glassy Ge–Si–Sb–Se (12 at.% Ge, 7 at.% Si, 22 at.% Sb and 59 at.% Se) / r²SCAN with HSE06's shift (remark: a learned potential made the glass; this method failed a lab check: Tauc gap, between like materials) / computed Tauc bandgap Eg: 1.55 eV
glassy ZrYOx (Zr:Y = 93:7) / r²SCAN with HSE06's shift (remark: a learned potential made the glass) / computed Tauc bandgap Eg: 5.10 eV / index of refraction at 633 nm: 2.194
glassy SiZnBAlOx (Si:Zn:B:Al = 53:18:16:13) / r²SCAN with HSE06's shift (remark: a learned potential made the glass) / computed Tauc bandgap Eg: 5.28 eV / index of refraction at 633 nm: 1.530
glassy Hf-Sr-Y-O-N (cation ratio Hf:Sr:Y = 52:39:9, N/(N+O) = 0.07) / r²SCAN with HSE06's shift (remark: a learned potential made the glass) / computed Tauc bandgap Eg: 4.49 eV / index of refraction at 633 nm: 1.983
glassy TaNbZrOx (Ta:Nb:Zr = 60:33:7) / r²SCAN with HSE06's shift (remark: a learned potential made the glass) / computed Tauc bandgap Eg: 4.35 eV / index of refraction at 633 nm: 2.120
glassy AlSrZrOx (Al:Sr:Zr = 82:13:5) / r²SCAN with HSE06's shift (remark: a learned potential made the glass) / computed Tauc bandgap Eg: 5.60 eV / index of refraction at 633 nm: 1.696
glassy AlLiOx (Al:Li = 80:20) / r²SCAN with HSE06's shift (remark: a learned potential made the glass) / computed Tauc bandgap Eg: 5.50 eV / index of refraction at 633 nm: 1.639
glassy AlZrHfOx (Al:Zr:Hf = 64:19:17) / r²SCAN with HSE06's shift (remark: a learned potential made the glass) / computed Tauc bandgap Eg: 5.64 eV / index of refraction at 633 nm: 1.881
amorphous Sn66Zn34 oxide / r²SCAN with HSE06's shift (remark: a learned potential made the glass) / computed Tauc bandgap Eg: 2.18 eV / index of refraction at 633 nm: 2.076
glassy Zr-Y-O-N (cation ratio Zr:Y = 73:27, N/(N+O) = 0.08) / r²SCAN with HSE06's shift (remark: a learned potential made the glass) / computed Tauc bandgap Eg: 4.15 eV / index of refraction at 633 nm: 2.175
glassy SiPAlOx (Si:P:Al = 73:15:12) / r²SCAN with HSE06's shift (remark: a learned potential made the glass) / computed Tauc bandgap Eg: 7.46 eV / index of refraction at 633 nm: 1.486
glassy HfNbOx (Hf:Nb = 89:11) / r²SCAN with HSE06's shift (remark: a learned potential made the glass) / computed Tauc bandgap Eg: 4.46 eV / index of refraction at 633 nm: 2.135